First-principles data

compound; symmetry; system; method; result; experimental value
SmScSe3; Pnma; -; hybrid DFT (HSE06); "ρ_calc 5.80 g/cm³; signed distance to the hull of all other phases (positive above) 6 meV atom⁻¹"; -
palmierite-type Sr3V2O8; -; -; DFT (r2SCAN); "ρ_calc 4.48 g/cm³; signed distance to the hull of all other phases (positive above) -90 meV atom⁻¹; cohesion energy 6.01 eV atom⁻¹"; -
spinel Ni2GeO4; -; -; r2SCAN+U+rVV10; "ρ_calc 6.08 g/cm³; signed distance to the hull of all other phases (positive above) -43 meV atom⁻¹"; -
Ca2FePtO6; P21/c; -; r2SCAN+U; "ρ_calc 6.23 g/cm³; signed distance to the hull of all other phases (positive above) 21 meV atom⁻¹; electronic density of states at the Fermi level N(EF) 0.50 per eV per atom"; -
Gd4Mo4O11; Pbam, #55; -; DFT (r2SCAN); "ρ_calc 7.94 g/cm³; signed distance to the hull of all other phases (positive above) -39 meV atom⁻¹; cohesion energy 6.56 eV atom⁻¹"; -
Rb2SnO2; P-1, #2; -; r2SCAN+rVV10; "ρ_calc 4.47 g/cm³; signed distance to the hull of all other phases (positive above) -12 meV atom⁻¹; cohesion energy 3.71 eV atom⁻¹"; -
Mg2Cu3Zn; R-3m; -; DFT (r2SCAN); "ρ_calc 5.84 g/cm³; signed distance to the hull of all other phases (positive above) -6 meV atom⁻¹; cohesion energy 2.94 eV atom⁻¹; electronic density of states at the Fermi level N(EF) 0.36 per eV per atom"; -
ScInO3; P63cm, #185; -; DFT (r2SCAN); "ρ_calc 5.47 g/cm³; signed distance to the hull of all other phases (positive above) 123 meV atom⁻¹; cohesion energy 5.72 eV atom⁻¹"; -
Sc4TaN5; C2/m, #12; -; DFT (r2SCAN); "ρ_calc 6.46 g/cm³; signed distance to the hull of all other phases (positive above) 23 meV atom⁻¹; cohesion energy 6.84 eV atom⁻¹; electronic density of states at the Fermi level N(EF) 0.20 per eV per atom"; -
pseudobrookite MgTi2O5; -; -; DFT (r2SCAN); "ρ_calc 3.66 g/cm³; signed distance to the hull of all other phases (positive above) -2 meV atom⁻¹; cohesion energy 6.44 eV atom⁻¹"; density 3.58 g/cm³
InGa2P3; Imm2, #44; -; r2SCAN+rVV10; "ρ_calc 4.42 g/cm³; signed distance to the hull of all other phases (positive above) 15 meV atom⁻¹; cohesion energy 3.67 eV atom⁻¹"; -
Cd3BeS4; Pmn21; -; r2SCAN+rVV10; "ρ_calc 4.52 g/cm³; signed distance to the hull of all other phases (positive above) 19 meV atom⁻¹; cohesion energy 3.39 eV atom⁻¹"; -
In2Te; P-3m1, #164; -; r2SCAN+rVV10; "ρ_calc 6.56 g/cm³; signed distance to the hull of all other phases (positive above) 24 meV atom⁻¹; cohesion energy 2.87 eV atom⁻¹; electronic density of states at the Fermi level N(EF) 0.32 per eV per atom"; In2Te (phase not stated): density 6.47 g/cm³
BaY2S4; Pnma; -; DFT (r2SCAN); "ρ_calc 4.07 g/cm³; signed distance to the hull of all other phases (positive above) -74 meV atom⁻¹; cohesion energy 5.64 eV atom⁻¹"; density 4.03 g/cm³ (CaFe2O4 type, X-ray density)
Rh2S3; Pbcn, #60; spin polarisation off; DFT (r2SCAN); "ρ_calc 6.37 g/cm³; cohesion energy 4.57 eV atom⁻¹"; "Rh2S3 (Pbcn): cohesive energy 4.61 eV per atom; Rh2S3 (orthorhombic, Pbcn): density 6.4 g/cm³"
LiTi3N2; P63/mmc; -; DFT (r2SCAN); "ρ_calc 3.85 g/cm³; signed distance to the hull of all other phases (positive above) 167 meV atom⁻¹; cohesion energy 5.43 eV atom⁻¹; electronic density of states at the Fermi level N(EF) 0.65 per eV per atom"; -